The (0001) surface of hexagonal LaPdCu (space group P-62m) was studied in the study of adsorption in the RPA (on RPBE's orbitals and structures), where its ΔE$_{RPA}$ (top − best non-top site) for H adsorption equals 0.78 eV.
The (001) surface of tetragonal Ca$_2$Pd$_5$As$_2$ (space group P4/mmm) was studied in the study of adsorption in the RPA (on RPBE's orbitals and structures), where its ΔE$_{RPA}$ (top − best non-top site) for H adsorption equals 0.37 eV.
The (001) surface of tetragonal LiPd$_6$As (space group P4/mmm) (sites: 2) was studied in the study of adsorption in the RPA (on RPBE's orbitals and structures), where its ΔE$_{RPA}$ (top − best non-top site) for H adsorption equals 0.68 eV and its RPA energy of atop CO relative to its most stable non-atop site equals 0.51 eV.